Calculated properties

wurtzite aluminum nitride (space group P63mc), complex formed by a native N interstitial and a Si substitutional on Al, charge -1, spin 1/2, about C1 symmetry, nucleus: N with 1 Si at 1.82 Å and 3 Al at 1.89 to 1.90 Å, 1.82 Å from the atom with the most spin, mean of 2 alike by HSE (remark: this charge is never the stable one) → ¹⁴N HFC principal value Aii (lowest in magnitude) 42.6 MHz, intermediate-magnitude principal value of the ¹⁴N hyperfine tensor 42.8 MHz, A(¹⁴N) principal value (largest in magnitude) 52.0 MHz, core contribution to A_iso(¹⁴N) -2.16 MHz